DFT results

Rh2PdSi2 (P4/mbm) | r2SCAN meta-GGA | ε′(633 nm): -3.4 | dielectric loss factor ε″ at 633 nm wavelength: 9.6
Sr4AsNTe (Cmcm) | r²SCAN+rVV10 | shear modulus G: 30.0 GPa | Young's modulus: 74.0 GPa | Poisson ratio: 0.23 | density ρ: 4.57 g cm⁻³ | bulk modulus B: 46.3 GPa | universal anisotropic index: 0.32
C$_{17}$H$_{16}$N$_2$S (P$\bar{1}$, No. 2) | r²SCAN+rVV10 | elastic stiffness constant C$_{11}$: 18.8 GPa | elastic stiffness constant C$_{12}$: 12.3 GPa | elastic stiffness constant C$_{13}$: 10.5 GPa | elastic stiffness constant C$_{22}$: 21.6 GPa | elastic stiffness constant C$_{23}$: 11.2 GPa | elastic stiffness constant C$_{33}$: 18.7 GPa
SnCs$_2$SeS$_2$ (C2/m, No. 12) | r²SCAN+rVV10 | shear modulus G: 6.7 GPa | Young's modulus: 17.7 GPa | Poisson ratio: 0.32 | density ρ: 3.98 g cm⁻³ | bulk modulus B: 15.9 GPa | universal anisotropic index: 3.9
intermetallic La$_2$Au$_2$Zn$_3$ (C2/m, No. 12) | r2SCAN meta-GGA | Zn 3d orbital occupancy per atom: 10 | band center ε_3d − E$_F$ of occupied Zn states: -7.46 eV
SrMg2Hf2O7 (I4/mmm) | r²SCAN shifted to the HSE06 gap | n$_∞$: 1.89 | high-frequency dielectric constant ε$_∞$: 3.57 | refractive index at a wavelength of 589 nm: 1.92 | long-wavelength birefringence: 0.014 | birefringence Δn at 589 nm: 0.017 | Abbe value: 46
rubidium barium indium phosphide RbBaInP$_2$ (C2/m, No. 12) | r²SCAN+rVV10 | In–P nearest-neighbor distance: 2.57 Å | Ba–P nearest-neighbor distance: 3.13 Å | Rb–P nearest-neighbor distance: 3.30 Å
francium lead chloride Fr$_2$PbCl$_4$ (I4/mmm, No. 139) | r²SCAN shifted to the HSE06 gap with spin–orbit coupling | computed onset energy in excess of the band gap E$_g$: 0.00 eV | direct optical absorption onset E$_{onset}$ at 10 μm⁻¹: 3.81 eV | α at 589 nm (direct transitions only): 0.00 per μm | theoretical maximum power conversion efficiency of a 0.5 μm thick solar cell from direct absorption: 14.7 %
intermetallic Rb$_2$SnBi (Pbcm, No. 57) | r²SCAN+rVV10 | ΔH$_f$: -0.46 eV per atom
intermetallic TaPd$_{15}$Sn$_4$ (P4/mmm, No. 123) | r2SCAN meta-GGA | d$_{NN}$(Pd–Pd): 2.74 Å | Ta–Pd nearest-neighbor distance: 2.74 Å | Pd–Sn nearest-neighbor distance: 2.78 Å
intermetallic Co$_4$NiRhIr$_2$ (P4/mmm, No. 123), Mössbauer signal from 193Ir nuclei | r2SCAN meta-GGA | mean isomer shift δ with respect to metallic iridium: 0.63 mm/s
ordered Ba$_3$PBr$_{0.5}$Cl$_{1.5}$ (C2/m, No. 12) | HSE06 hybrid DFT | computed energy gap: 0.00 eV
potassium manganese chloride KMnCl$_3$ (Pm$\bar{3}$m, No. 221) | r²SCAN+U | ⟨V$_{Bader}$⟩(K): 23.1 Å^3 | ⟨V$_{Bader}$⟩(Mn): 10.9 Å^3 | ⟨V$_{Bader}$⟩(Cl): 31.0 Å^3
manganese phosphide Mn$_2$P (P4/nmm, No. 129) | r2SCAN meta-GGA | electronic density of states at the Fermi level N(E$_F$): 0.45 per eV per atom
Hg3BeTe4 (P-43m) | r²SCAN+rVV10 | energy spacing of the two uppermost valence bands: 0.00 eV
MnSnF6 (P312) | r²SCAN+U | Mn 3d orbital occupancy per atom: 5.1 | DOS-weighted average of E − E$_{VBM}$ over occupied Mn 3d states: -1.40 eV | Sn 5s orbital occupancy per atom: 0.5 | DOS-weighted average of E − E$_{VBM}$ over occupied Sn 5s states: -7.98 eV | Sn 5p orbital occupancy per atom: 0.6 | DOS-weighted average of E − E$_{VBM}$ over occupied Sn 5p states: -5.58 eV
LuNiO3 (P21/c) | r²SCAN+U | 300 K effective density of valence-band states N$_V$: 4.3e+19 per cm³ | energy offset ΔE to the next same-spin valence band: 0.00 eV | depth of the opposite-spin valence-band top below the VBM: 0.68 eV
magnesium zinc vanadium oxide Mg$_6$ZnVO$_8$ (P4/mmm, No. 123) | r²SCAN+U | energy offset ΔE to the next same-spin valence band: 0.08 eV
erbium cobalt germanide ErCoGe$_2$ (Cmcm, No. 63) | r2SCAN meta-GGA | density ρ: 8.99 g cm⁻³
Cs2Bi2USe6 (No. 12) | r²SCAN+rVV10 shifted to the HSE06 gap | n$_∞$: 2.46 | high-frequency dielectric constant ε$_∞$: 6.06 | refractive index at a wavelength of 589 nm: 2.62 | long-wavelength birefringence: 0.239 | birefringence Δn at 589 nm: 0.313 | direct optical absorption onset E$_{onset}$ at 1 μm⁻¹: 3.06 eV
Cr$_3$Ag$_2$SbS$_8$ (R$\bar{3}$m, No. 166) | r2SCAN meta-GGA | average spin moment per Cr atom including induced moments: 2.9 μB
zinc scandium indium selenide ZnScInSe$_3$ (Cmcm, No. 63) | r²SCAN+rVV10 shifted to the HSE06 gap | computed onset energy in excess of the band gap E$_g$: 0.39 eV | direct optical absorption onset E$_{onset}$ at 10 μm⁻¹: 2.68 eV | α at 589 nm (direct transitions only): 0.83 per μm | theoretical maximum power conversion efficiency of a 0.5 μm thick solar cell from direct absorption: 16.8 %
Sc$_2$Cs$_2$Sb$_2$S (I4/mmm, No. 139) | r²SCAN+rVV10 | interband part of Im ε(ω) at a photon energy of 0.5 eV: 1.3 | interband part of Im ε(ω) at a photon energy of 0.75 eV: 2.6 | interband part of Im ε(ω) at a photon energy of 1 eV: 3.7 | interband part of Im ε(ω) at a photon energy of 1.25 eV: 6.9 | interband part of Im ε(ω) at a photon energy of 1.5 eV: 6.7 | interband part of Im ε(ω) at a photon energy of 2 eV: 5.9
potassium manganese bromide KMnBr$_3$ (Pnma, No. 62) | r²SCAN+U+rVV10 | K 3p orbital occupancy per atom: 6.0 | DOS-weighted average of E − E$_{VBM}$ over occupied K 3p states: -12.45 eV | Mn 3d orbital occupancy per atom: 5.2 | DOS-weighted average of E − E$_{VBM}$ over occupied Mn 3d states: -3.24 eV | Br 4p orbital occupancy per atom: 5.7 | DOS-weighted average of E − E$_{VBM}$ over occupied Br 4p states: -1.92 eV
Co3Pt (Pm-3m) | r2SCAN meta-GGA | shear modulus G: 101 GPa | Young's modulus: 260 GPa | Poisson ratio: 0.29 | density ρ: 12.6 g cm⁻³ | bulk modulus B: 208 GPa | universal anisotropic index: 2.0
TaTlH$_2$Cl$_8$ (P$\bar{1}$, No. 2) | r²SCAN+rVV10 | ΔH$_f$: -1.25 eV per atom
intermetallic La$_3$Co$_2$In$_4$ (P$\bar{6}$, No. 174) | r2SCAN meta-GGA | ρλ along the worst axis: 119 ×10⁻¹⁶ Ω m²
Fe$_2$Er$_2$Si$_2$C (C2/m, No. 12) | r2SCAN meta-GGA | elastic stiffness constant C$_{44}$: 76.8 GPa | elastic stiffness constant C$_{55}$: 90.0 GPa | elastic stiffness constant C$_{66}$: 110 GPa | elastic stiffness constant C$_{15}$: -18.0 GPa | elastic stiffness constant C$_{25}$: -2.9 GPa | elastic stiffness constant C$_{35}$: 20.3 GPa
Cu$_2$Ce$_2$O$_2$TeSe (P4mm, No. 99) | r²SCAN shifted to the HSE06 gap | computed onset energy in excess of the band gap E$_g$: 0.18 eV | direct optical absorption onset E$_{onset}$ at 10 μm⁻¹: 2.76 eV | α at 589 nm (direct transitions only): 0.00 per μm | theoretical maximum power conversion efficiency of a 0.5 μm thick solar cell from direct absorption: 13.2 %
potassium thallium indium iodide K$_3$TlIn$_2$I$_6$ (C2/m, No. 12) | r²SCAN+rVV10 | energy above hull (E$_{hull}$): 34 meV per atom | cohesive energy per atom: 2.70 eV per atom | density ρ: 4.28 g cm⁻³ | DFT+SOC formation energy: -1.080 eV per atom
intermetallic ZnGa$_3$ (P4/mmm, No. 123) | r2SCAN meta-GGA | main component V$_{zz}$ of the EFG tensor at Zn: -3.76 ×10²¹ V/m² | quadrupole asymmetry parameter for zinc: 0.00 | magnitude of the Zn quadrupole coupling constant: 11.1 MHz | frequency of the uppermost Zn NQR line: 3.33 MHz
Na$_2$KSbCl$_6$ (R3, No. 146) | r²SCAN+rVV10 | band gap pressure coefficient: -41.6 meV/GPa | computed dE_g/d ln V: 0.87 eV | computed slope of the minimum direct gap vs. ln(V/V$_0$): 0.50 eV | bulk modulus B: 21.0 GPa